[N12] Cu3Zr2Si (R-3m, no. 166), at the lattice parameters of Zr2Rh3Si (remark: doubtful: a missing or small moment may come from starting with too little spin, or none): DOS within ~0.2 eV of E_F = 1.405 states/eV per atom, largest atomic spin magnetic moment = 0.000 μB
[PET-OMAD-S+D3(BJ) (machine-learned potential)] GaInTe2S (Cm, no. 8): mean atomic volume = 26.5 A^3/atom
[PBEsol] Cd3AsClI2 (Pm, no. 6), at the lattice parameters of Cd3SbClI2 (remark: without LO-TO splitting): highest Γ-point phonon frequency = 212 cm-1
[PBEsol] CdLi2SiSe2Te2 (Fmm2, no. 42): mean atomic volume = 26.4 A^3/atom